Calculated properties

Sc4ZrAg3 (P4/mmm), neutral Ag vacancy (14-fold site), 32-atom cell, from the pure elements by r²SCAN+SOC (remark: doubtful: it includes the strain energy of another functional's geometry) => ΔEf 1.5 eV
Zr2GaC (R3m), Ge substituting for Ga, 1 in 7 by DFT (r2SCAN) => lattice parameter a 3.320 Å, unit-cell parameter c 21.32 Å, ⟨d⟩ from the doped site to its 13 NNs 3.232 Å, relative change in volume per atom -0.484 %
AuAsS4 (P-1), neutral Au vacancy (site 1 of 2), 36-atom cell by r²SCAN+rVV10 => net spin magnetisation per cell 1 μ_B, maximum local spin moment 0.229 μ_B
BaCuGeSr (R3m), (11-20) surface plane, 10.8 Å thick layer by DFT (LDA) => electronic DOS in a window of about ±0.2 eV centered on the Fermi energy 0.708 states/eV per atom
Al₅As₂GaP₄ (P3m1), point defect Zn_{Al} (site 1 of 5), doped with 5% zinc by MN15 => computed E_LUMO − E_HOMO 0.000 eV
Cl₉Cs₅Nb₂S₄ (Immm), point defect Te_{Cl} (site 2 of 3), 1 out of 18 by hybrid DFT (HSE06) => lattice parameter a 7.426 Å, lattice parameter b 10.68 Å, unit-cell parameter c 16.59 Å, relative change in volume per atom 1.775 %
CuGaMn₄Se₈ (I-4m2), point defect Nᵢ⁰, pure-element reservoirs, 28-atom supercell by PET-OMat-S (machine-learned potential) => ΔEf 2.3 eV
W3Te4 (R-3), (0001) surface, 7.8 Å film by hybrid DFT (HSE06) => computed Eg (direct) 0.256 eV
AgAl₄Cu₃Ti₄ (Amm2), point defect V_{Cu}⁰ (site 2 of 2), pure-element reservoirs, 36-atom supercell by hybrid DFT (HSE06) (remark: doubtful: it includes the strain energy of another functional's geometry) => ΔEf 1.5 eV
La2ScTiO6 (P21/c), (010) surface, 8.5 Å film by HSEsol (remark: doubtful: this k-mesh is coarse for a metal) => ionization energy 3.7 eV
Sn₂Se₃ (tin sesquiselenide) (P-3m1) by rVV10 => electronic DOS in a window of about ±0.2 eV centered on the Fermi energy 0.458 states/eV per atom, Voigt–Reuss–Hill shear modulus 13.63 GPa, polycrystalline Young's modulus (Hill) 36.82 GPa, elastic stiffness c11 69.38 GPa, elastic stiffness c12 29.12 GPa, elastic stiffness c13 29.28 GPa
Cu₅S₇Si₂ (P1), point defect Cd_{Cu} (site 3 of 3), 1 out of 10 by vdW-DF2 (remark: doubtful: it includes the strain energy of another functional's geometry) => substitution energy -0.6 eV